Simulation summary

Crystal  Symmetry  Theory  Result
NiAs-type scandium monotelluride  -  Eliashberg theory (on r²SCAN's linear response, with PBEsol's spin-orbit correction)  r2SCAN electronic specific heat coefficient γ, including any spin-orbit correction 4.24 mJ/(mol K²); anisotropic Migdal–Eliashberg critical temperature T_c (r²SCAN, SOC-corrected where applicable) 0.0 K; λ_e-ph 0.34; T_c (isotropic Migdal–Eliashberg) 0.0 K; electron–phonon coupling constant times mean square phonon energy (r2SCAN, including any spin–orbit correction) 105 meV²; Allen-Dynes logarithmic average frequency ω_ln (r2SCAN, any SOC correction included) 14.7 meV
cubic Cs12Rb3Au4  Im-3m, No. 229  r²SCAN, for the best-conducting or the mean polarisation  lowest plasmon energy ħω_p (highest-conductivity or averaged polarization) 2.16 eV
cubic Ta3Ni2Si  Fd-3m, No. 227  r2SCAN  elastic shear modulus 76 GPa; elastic modulus (E) 204 GPa
monoclinic Cu2HgSiTe3S(111) surface  Cm, No. 8  r²SCAN+rVV10  surface energy per unit area 0.48 J/m^2
SrY2Cu2O6  I4/mmm  r²SCAN+U  mass per unit volume 5.94 g/cm3; formation energy ΔE_cp relative to the most competing phases 126 meV atom⁻¹
cubic Au2TiAl  Fm-3m, No. 225  r2SCAN  volume per atom 16.5 Å³/atom
tetragonal CuIn3Sb2Te2  P-4m2, No. 115  r²SCAN+rVV10  elastic shear modulus 22 GPa; elastic modulus (E) 56 GPa
Cu5O2(AsO4)2  P-1  r²SCAN+U with independent particles and r²SCAN+U's gap  spread of the absorption onset energy E_onset between polarisations 0.08 eV; independent-particle electronic dielectric constant 4.53; linear absorption coefficient at a wavelength of 589 nm 2.65 per μm; maximum theoretical power conversion efficiency (PCE) of a solar absorber layer 30 nm thick 7.08 %